First-principles data

HSE06 hybrid DFT gives Si substituting for P in Pb3Mn3P2TeO14 [P321] (1 in 4) (remark: not the ground state) a computed largest gap near EF of 2.801 eV, a computed energy of the lowest unoccupied state relative to the highest occupied state of 2.801 eV, a M_tot per cell of 29 Bohr magnetons and a largest local spin magnetic moment μ_spin of 4.307 Bohr magnetons.

TM predicts that wolframite indium tantalate [P2/c, No. 13] has a computed VBM–CBM gap of 3.77 eV.

HSE06 hybrid DFT gives Ag substituting for Au in HfAuIn [P-6m2] (1 in 12) (remark: doubtful: it includes the strain energy of another functional's geometry) a ΔE_sub of 0.67 eV.

PBEsol+DMFT gives the (111) surface of Y2FeGa6 [Fm-3m] (9.9 Å film) a maximum dynamically screened moment of a d shell in the paramagnetic state of 1.324 Bohr magnetons, a largest instantaneous d-shell moment m_inst of 2.058 Bohr magnetons and a quasiparticle mass enhancement factor m*/mb of 2.038.

r2SCAN meta-GGA predicts that the (001) face of KAlS2 [C2/c, No. 15] (10.1 Å thick film) has a specific surface energy of 0.57 J m⁻².

DFT (PBEsol) predicts that the (010) face of La3RuSn [P21/m, No. 11] (10.9 Å thick film) has a workfunction of 2.22 eV.

r2SCAN meta-GGA gives a substitutional Sn impurity at the Sb site in Rb3Na2AuSb2 [R-3m, No. 166] (1 in every 8 substituted) a M_tot per cell of 1 Bohr magnetons and a largest local spin magnetic moment μ_spin of 0.190 Bohr magnetons.

r2SCAN meta-GGA predicts that La3ZnO [Imma, No. 74] has a lattice constant a of 7.209 Å, a unit-cell parameter b of 10.07 Å and a length of lattice vector c of 6.949 Å.

DFT (PBEsol) predicts that the (101) surface of CeCoSb2 [P4/nmm] (7.8 Å film) has a computed VBM–CBM gap of 0.00 eV.

BEEF-vdW gives the neutral Ge vacancy (site 1 of 6) in Sn5Ge6Si5 [P3m1, No. 156] (64-atom supercell, elemental reference states) (remark: doubtful: it includes the strain energy of another functional's geometry) a ΔEf of 2.91 eV.

r²SCAN+D4 gives a sheet of CuTeSeCl [P21/c] (2 layers) a cleaving energy of 0.32 J m⁻².

r²SCAN+SOC gives a neutral As-on-Sb antisite (site 4 of 4) in InGa4AsSb4 [R3m, No. 160] (30-atom supercell, elemental reference states) (remark: doubtful: it includes the strain energy of another functional's geometry) a ΔEf of -0.21 eV.